Calculated properties

formula & system & functional & remark & result \\
\hline
amorphous SiO2 with 4.1 OH per nm² & reaction [C6H5O]* + Ru(tmm)(CO)3 → [C6H5O]Ru(tmm)(CO)2* + CO (Ru(tmm)(CO)3 = tricarbonyl(trimethylenemethane)ruthenium) at a full inhibitor layer of phenol (bound by phenol + OH* → C6H5O* + H2O; 4.1 per nm²), 1.45 nm² cell, gas at 10 Pa & transition-state theory on HSE06-D3(BJ)//r2SCAN+rVV10 & not checked against measurements; from a constrained structure, not a true saddle; one patch of a glass that a learned potential made; the final products' energy is unknown; the slab has a lower form; with estimated vibrations & log10(r_net / s⁻¹) per site at 150 °C, competing reactions neglected -52.9; log10(r_net / s⁻¹) per site at 250 °C, competing reactions neglected -43.1; log10(r_net / s⁻¹) per site at 350 °C, competing reactions neglected -36.4 \\
amorphous HfO2 with 6.7 OH/nm² & reaction imidazole* → imidazole at a full inhibitor layer of imidazole (bound by imidazole + OH* → C3H3N2* + H2O; 3.3 per nm²), A = 1.19 nm² per cell & transition-state theory on ωB97M-V//r2SCAN+rVV10 & r2SCAN+rVV10 missed its lab check on layers' densities and losses; no saddle was found; one patch of a glass that a learned potential made; the loss may only thin the layer; with estimated vibrations & log10(r_net / s⁻¹) per site at 150 °C, competing reactions neglected -5.7; log10(r_net / s⁻¹) per site at 250 °C, competing reactions neglected -1.2; log10(r_net / s⁻¹) per site at 350 °C, competing reactions neglected 1.9; log10(r_net / s⁻¹) per site at 450 °C, competing reactions neglected 4.0 \\
W(110) (clean surface) & reaction WF6 → WF5* + F* at a full inhibitor layer of butanethiol (bound by BuSH → C4H9S* + ½ H2; 6.1 per nm²), less one molecule per cell,, cell footprint 1.48 nm², gas pressure set to 10 Pa & transition-state theory on r2SCAN+rVV10 & not checked against measurements; a lower path may exist; from a constrained structure, not a true saddle; the inhibitors move aside, over an unknown barrier; the product can fall back, so it assumes a further step that takes 1 s; the reference layer relaxed to a lower form; the top may be a constrained point on the way into the layer; with estimated vibrations & log10(r_net / s⁻¹) per site at 250 °C, competing reactions neglected 3.6; log10(r_net / s⁻¹) per site at 400 °C, competing reactions neglected 4.0; log10(r_net / s⁻¹) per site at 550 °C, competing reactions neglected 2.2 \\
Cu(111) (clean surface) & reaction HfI4 → HfI3* + I* at a full inhibitor layer of butylphosphonic acid (bound by BuPO3H2 → PC4H10O3* + ½ H2; 5.4 per nm²), cell footprint 1.48 nm², gas pressure set to 10 Pa & transition-state theory on rev-vdW-DF2//r2SCAN+rVV10 & not checked against measurements; a higher saddle may lie on the way; a product has no bond to the surface, and might desorb; a surface atom is drawn up, over an unknown barrier; an inhibitor lifts off the surface, over an unknown barrier; an unconfirmed saddle; includes a rearrangement of the surface; the inhibitors move aside, over an unknown barrier; the product can fall back, so it assumes a further step that takes 1 s; with estimated vibrations & log10(r_net / s⁻¹) per site at 150 °C, competing reactions neglected -8.2; log10(r_net / s⁻¹) per site at 250 °C, competing reactions neglected -9.2; log10(r_net / s⁻¹) per site at 350 °C, competing reactions neglected -9.8 \\
clean TiN (100) facet & reaction Ru(tmm)(CO)3 → Ru(tmm)(CO)2* + CO* (Ru(tmm)(CO)3 = tricarbonyl(trimethylenemethane)ruthenium) at a full inhibitor layer of phenol (bound by phenol → C6H5O* + ½ H2; 5.6 per nm²), cell footprint 1.78 nm², gas pressure set to 10 Pa & transition-state theory on optB88-vdW//r2SCAN+rVV10 & not checked against measurements; a surface atom is drawn up, over an unknown barrier; from a constrained structure, not a true saddle; the final products' energy is unknown; with estimated vibrations & log10(r_net / s⁻¹) per site at 150 °C, competing reactions neglected -68.3; log10(r_net / s⁻¹) per site at 250 °C, competing reactions neglected -55.7; log10(r_net / s⁻¹) per site at 350 °C, competing reactions neglected -47.1 \\
Ru(0001) (clean surface) & reaction C2F3O2* + H2 → CF3COOH + H* at a full inhibitor layer of CF3COOH (bound by CF3COOH → C2O2F3* + ½ H2; 6.3 per nm²), cell footprint 1.57 nm², gas pressure set to 10 Pa & transition-state theory on rev-vdW-DF2//r2SCAN+rVV10 & r2SCAN+rVV10 missed its lab check on layers' densities and losses; the loss may only thin the layer & log10(r_net / s⁻¹) per site at 150 °C, competing reactions neglected -2.6; log10(r_net / s⁻¹) per site at 250 °C, competing reactions neglected -1.7; log10(r_net / s⁻¹) per site at 350 °C, competing reactions neglected -1.0; log10(r_net / s⁻¹) per site at 450 °C, competing reactions neglected -0.6 \\